YScIr (Pnma), (001) surface, 12.8 Å film by HSE => calculated bandgap 0.00 eV
TiAl₅ (No. 12), (010) surface, 12.8 Å film by GGA-PBEsol => calculated bandgap 0.00 eV
Ba2CaSnTe4 (P2/m) by PBE0-1/3 => calculated bandgap 3.14 eV
Cd2Si2Sb3As (C2) by HSE => calculated bandgap 0.95 eV
Hf₂S (No. 164), (112̄0) surface, 5.1 Å film by HSE => calculated bandgap 0.00 eV
Y₅SiSe₅ (No. 12) by HSE => calculated bandgap 0.00 eV
SnGe₅SSe₅ (No. 6) by HSEsol => calculated bandgap 0.40 eV
GaAsO₄ (No. 20), (110) surface, 10.0 Å film by HSE => calculated bandgap 4.94 eV
Cd₄ZnS₄Se (No. 44) by HSE03+SOC => calculated bandgap 1.73 eV
NbSnS4 (C2/m), sheet, 2 layers by r2SCAN+D3(BJ) => calculated bandgap 0.00 eV
Sn₂Ge₂SeSTe₂ (No. 6) by HSE => calculated bandgap 0.81 eV
InAu3Sn3 (R-3), (10-11) surface, 13.1 Å film by HSE => calculated bandgap 0.00 eV
Hf3Al2 (P42/mnm), (100) surface, 3.7 Å film by r2SCAN+SOC => calculated bandgap 0.00 eV
CuPS (No. 62) by HSE (remark: doubtful) => calculated bandgap 0.54 eV
Pt₆Ga₈Si (No. 148) by GGA-PBEsol => calculated bandgap 0.00 eV
LaAg₂Sn₂ (No. 139), (100) surface, 4.5 Å film by LDA => calculated bandgap 0.00 eV
TiTaB₃ (No. 63), (001) surface, 7.7 Å film by optB88-vdW => calculated bandgap 0.00 eV
YScSb₂ (No. 164), (112̄0) surface, 12.6 Å film by HSE => calculated bandgap 0.00 eV
Ga₂SiO₅ (No. 63) by r²SCAN => calculated bandgap 4.01 eV
Ni3Cu2Al5 (Cmmm) by r²SCAN => calculated bandgap 0.00 eV
GdMn₂Si₂ (No. 139) by SOGGA => calculated bandgap 0.00 eV
Hf₅MoRu₄ (No. 123), (101) surface, 12.6 Å film by GGA-PBEsol => calculated bandgap 0.00 eV
Ca₂Ag₂Al₃Ga₃ (No. 5) by r²SCAN => calculated bandgap 0.00 eV
CuTiGe (No. 62) by HSE => calculated bandgap 0.00 eV
Pt₁₀NiPd (No. 8) by HSE (remark: doubtful) => calculated bandgap 0.00 eV
SrAl₂As₂ (No. 194), (112̄0) surface, 4.0 Å film by LDA => calculated bandgap 0.66 eV
Ta3WRu2 (Imma), (001) surface, 20.1 Å film by GGA-PBEsol => calculated bandgap 0.00 eV
Hf₂CuSi₄ (No. 63) by LDA => calculated bandgap 0.00 eV
K₂BrClF₂ (No. 42) by evGW0@r2SCAN => calculated bandgap 6.41 eV
Rh₂B (No. 58) by HISS+SOC => calculated bandgap 0.00 eV
Zr2Sn3S5Se5 (Cm), sheet, 1 layer by r²SCAN => calculated bandgap 0.48 eV
LiBa₂RuO₆ (No. 225), (110) surface, 11.3 Å film by r²SCAN => calculated bandgap 0.00 eV